compound & space group & system & method & remark & result \\
\hline
BaPtGe & P213, #198 & - & r²SCAN & - & vib. free energy (50 K) 21 meV per atom; vib. free energy (100 K) 14 meV per atom; vib. free energy (200 K) -14 meV per atom; vib. free energy (298 K) -53 meV per atom; vib. free energy (600 K) -217 meV per atom; vib. free energy (1000 K) -495 meV per atom \\
Ge(SO3)2 & P21/c & holes & r2SCAN with spin–orbit coupling & The holes are so heavy that they may hop rather than move in bands, which the calculation assumes & 900 K Seebeck coefficient when doped to 1e+18 carriers per cubic centimeter 889 μV/K; 900 K Seebeck coefficient when doped to 1e+19 carriers per cubic centimeter 690 μV/K; 900 K Seebeck coefficient when doped to 1e+20 carriers per cubic centimeter 492 μV/K; 900 K Seebeck coefficient when doped to 1e+21 carriers per cubic centimeter 293 μV/K \\
RbAuBr4 & P21/c & - & r2SCAN+rVV10 & - & maximum phonon frequency 253 1/cm; maximum longitudinal phonon frequency at the Gamma point 251 1/cm; centroid of the phonon DOS 102 1/cm; Debye temperature from the mean phonon frequency 197 K; maximum phonon gap 57 1/cm; zero-point energy (ZPE) 19.1 meV per atom \\
Lu2NiMnO6 & P21/c & at 300 K & r2SCAN+U & - & intragranular κ_lat along the a axis (grain size 100 nm) 4.0 W/mK; intragranular κ_lat along the b axis (grain size 100 nm) 4.0 W/mK; κL along c in a single 100 nm grain 3.7 W/mK \\
LiTcO4·3H2O & P63mc & - & r2SCAN and r2SCAN+rVV10 & - & high-frequency dielectric constant 2.76; lattice contribution to the static dielectric constant 2.70; optical refractive index 1.66; Δn 0.069; sub-bandgap reflectance 0.062; electronic part of the polarisability (αel) 12.3 Å³ per formula unit \\
YAlC & Cmcm, #63 & - & r2SCAN+rVV10 & - & mean Y on-site force constant 180 N/m; mean Al on-site force constant 153 N/m; mean C on-site force constant 185 N/m \\
CuInZrSe3 & Cmcm & - & r²SCAN & - & vib. free energy (50 K) 21 meV per atom; vib. free energy (100 K) 14 meV per atom; vib. free energy (200 K) -14 meV per atom; vib. free energy (298 K) -53 meV per atom; vib. free energy (600 K) -218 meV per atom; vib. free energy (1000 K) -495 meV per atom \\
BaAl2S4 (barium thioaluminate) & Cccm, #66 & temperature: 600 K & r2SCAN+rVV10 & - & κ_lat (a axis) 4.5 W/mK; b-axis lattice thermal conductivity 1.5 W/mK; lattice thermal conductivity κl in the c direction 1.4 W/mK \\
Gd2OSeF2 & P63/m, #176 & - & r²SCAN & - & Gd c-axis RMS displacement at 298 K 0.066 Å; rms displacement of Gd perpendicular to c at 298 K 0.072 Å; O c-axis RMS displacement at 298 K 0.075 Å; rms displacement of O perpendicular to c at 298 K 0.078 Å; Se c-axis RMS displacement at 298 K 0.080 Å; rms displacement of Se perpendicular to c at 298 K 0.081 Å \\
SrRuN3 & P2/m, #10 & temperature: 300 K & r²SCAN & metallic, and in good metals electrons carry most of the heat; the lattice part leaves out scattering by electrons, so may be too high & κ_lat (a axis) 4.1 W/mK; b-axis lattice thermal conductivity 2.3 W/mK; lattice thermal conductivity κl in the c direction 3.7 W/mK \\
Ni3(BO3)2 & Pnnm & - & r2SCAN+U & - & mean Ni on-site force constant 201 N/m; mean B on-site force constant 589 N/m; mean O on-site force constant 331 N/m \\
Ba2HfSe2S2 & I4/mmm & - & HSE06 with spin–orbit coupling & - & undoped electrical conductivity over relaxation time at 600 K 3.4e-05 ×10¹⁸ per Ω m s; undoped electrical conductivity over relaxation time at 900 K 0.0042 ×10¹⁸ per Ω m s \\
Ba3ThSe7 & Imm2 & - & r2SCAN+rVV10 and r2SCAN & - & C11 80.9 GPa; C12 18.7 GPa; C13 36.8 GPa; C22 84.4 GPa; C23 23.4 GPa; C33 73.0 GPa \\
ordered CuIn0.75Al0.25Se2 & P1, #1 & temperature: 300 K & r²SCAN & - & size of cubic forces relative to harmonic forces in per cent for classical thermal motion 22; percent of heat-carrying phonon scattering due to four-phonon processes 16; tunnelling contribution as a percentage of thermal conductivity 3 \\
Cu3Ta7O19 & P63/m, #176 & - & r²SCAN & - & static εr 56.7 \\
RbFeCl4 (rubidium tetrachloroferrate(III)) & Pnma, #62 & - & r2SCAN+U+rVV10 & has imaginary modes; without LO-TO splitting & maximum zone-center phonon frequency (no LO-TO splitting) 408 1/cm \\
Fe(H2PO4)3 & R-3c & - & r2SCAN+U and HSE06 & - & wavenumber of the most intense infrared band 3619 1/cm; intensity of the strongest IR band 3402 km/mol; combined IR intensity of all vibrational modes 16226 km/mol; wavenumber of the highest-lying longitudinal polar phonon 3642 1/cm \\
YCuMgSe3 & P21/m, #11 & - & r²SCAN & - & distance between the nearest copper and selenium atoms 2.45 Å; distance between the nearest magnesium and selenium atoms 2.67 Å; distance between the nearest yttrium and selenium atoms 2.88 Å \\
LiBaBS3 & P21/c, #14 & - & r²SCAN & - & calculated band gap Eg 2.48 eV \\
SrBiCuOSe2 & P21/m, #11 & free holes & HSE06 with spin–orbit coupling & - & 900 K Seebeck coefficient when doped to 1e+18 carriers per cubic centimeter 738 μV/K; 900 K Seebeck coefficient when doped to 1e+19 carriers per cubic centimeter 556 μV/K; 900 K Seebeck coefficient when doped to 1e+20 carriers per cubic centimeter 358 μV/K; 900 K Seebeck coefficient when doped to 1e+21 carriers per cubic centimeter 163 μV/K \\
In2AlVO6 & R3 & - & r2SCAN+U & - & rms vibrational amplitude of indium along a single axis at T = 298 K 0.064 Å; rms vibrational amplitude of aluminum along a single axis at T = 298 K 0.062 Å; rms vibrational amplitude of vanadium along a single axis at T = 298 K 0.058 Å; rms vibrational amplitude of oxygen along a single axis at T = 298 K 0.071 Å \\
AlVO4 (aluminum vanadate) & Cmcm, #63 & free holes & HSE06 with spin–orbit coupling & - & 300 K Seebeck coefficient when doped to 1e+18 carriers per cubic centimeter 584 μV/K; 300 K Seebeck coefficient when doped to 1e+19 carriers per cubic centimeter 387 μV/K; 300 K Seebeck coefficient when doped to 1e+20 carriers per cubic centimeter 199 μV/K; 300 K Seebeck coefficient when doped to 1e+21 carriers per cubic centimeter 79 μV/K \\
L21 ScNi2Al & - & - & r²SCAN & - & position of the strongest Raman peak 140 1/cm \\
Sr5Sn2P6 & Pbam, #55 & - & HSE06 with spin–orbit coupling & - & Seebeck coefficient α at 600 K without doping -304 μV/K; Seebeck coefficient α at 900 K without doping -248 μV/K \\